Simulation summary

Within r2SCAN, iron incorporated on the palladium sublattice in Y2PdAu3Al4 in P-4m2 (1/4 substitution) is found to have a N(E) within ~0.4 eV of EF of 0.458 states/eV per atom, a spin polarization near the Fermi level of -3.60 %, a total spin magnetic moment of the cell of 2.443 μ_B and a max. atomic spin moment ms of 2.705 μ_B.
Within PBEsol, silver incorporated on the platinum sublattice in PtPd2Al in I4/mcm (1/8 substitution) is found to have a N(E) within ~0.4 eV of EF of 0.552 states/eV per atom.
SrPtAl6 in P4/mmm was studied in LDA (remark: doubtful), where its N(E) within ~0.4 eV of EF equals 0.280 states/eV per atom.
A neutral cobalt vacancy in RuCoNiAl in I-4m2 (32-atom supercell) was studied in HISS, where its N(E) within ~0.4 eV of EF equals 0.255 states/eV per atom, its spin polarization near the Fermi level equals -3.25 %, its total spin magnetic moment of the cell equals 31.03 μ_B and its max. atomic spin moment ms equals 2.371 μ_B.
Within MS-PBEl, silver incorporated on the silicon sublattice in α-FeSi2 (1/16 substitution) is found to have a N(E) within ~0.4 eV of EF of 0.242 states/eV per atom.
Within LDA, Ru3Ir2 in P-6m2 is found to have a N(E) within ~0.4 eV of EF of 0.864 states/eV per atom.
A neutral tellurium vacancy (site 1 of 2) in La8SnSb3Te4 in R-3m (32-atom supercell) was studied in LDA, where its N(E) within ~0.4 eV of EF equals 0.471 states/eV per atom.
Within HSE06, a neutral arsenic vacancy in Y5Ni2As in Fmmm (32-atom supercell) is found to have a N(E) within ~0.4 eV of EF of 0.659 states/eV per atom.
Within BEEF-vdW, Co5Ni4 in I4/mmm is found to have a N(E) within ~0.4 eV of EF of 1.063 states/eV per atom, a spin polarization near the Fermi level of -66.84 % and a max. atomic spin moment ms of 1.660 μ_B.
Within vdW-DF-cx, a neutral O interstitial in Ag2Sn3GeTe6 in P-1 (36-atom cell) is found to have a N(E) within ~0.4 eV of EF of 0.352 states/eV per atom.
MgPt2Al in I4/mmm was studied in PBEsol, where its N(E) within ~0.4 eV of EF equals 0.284 states/eV per atom.
Within r2SCAN+rVV10, a neutral yttrium vacancy (next to 4 Ge and 8 Zn) in Y2Zn3Ge in Fmmm (36-atom supercell) is found to have a N(E) within ~0.4 eV of EF of 0.463 states/eV per atom.